DFT results

| compound | case | theory | remark | result |
|---|---|---|---|---|
| SiH3SiH2 adsorbed on Ru(0001) precovered with 11.8 F per nm² | 1.02 nm² cell | RPBE//rev-vdW-DF2 | the same calculation in rev-vdW-DF2 missed its lab check on clean surfaces; an adsorbed state may be short-lived | formation energy relative to SiH4(g) and H2(g) -0.22 eV |
| interstitial H near the nitrided SiO2/4H-SiC(11-20) interface | 4.9 Å into the amorphous SiO2 from interface 2, bonded to 1 O at charge +1, bonded to 1 Si at charge -1, Fermi level at the VBM of 4H-SiC, against H2 molecules | HSE06 | one site in one model; its depth differs with its charge; not checked against measurements | defect formation energy in charge state -1 4.01 eV |
| CH3C(C)(O)O on Ir(100) | - | optB88-vdW//rev-vdW-DF2 | the same calculation in rev-vdW-DF2 missed its lab check | formation energy relative to CH4(g), H2O(g) and H2(g) 3.49 eV |
| CHCCHCCHC on Rh(100) | - | r2SCAN+rVV10//rev-vdW-DF2 | the same calculation in rev-vdW-DF2 missed its lab check | formation energy relative to CH4(g) and H2(g) 6.08 eV |
| interstitial F near the interface of amorphous SiO2 on amorphous InGaZnO4 | 1.7 Å into the amorphous InGaZnO4 from interface 2, bonded to 1 Ga + 1 Zn at charge +1, bonded to 1 In + 1 Zn at charge -1, Fermi level at the VBM of amorphous InGaZnO4, against F2 molecules | HSE06 | one site in one model; its depth differs with its charge; not checked against measurements | defect formation energy in charge state -1 -0.14 eV |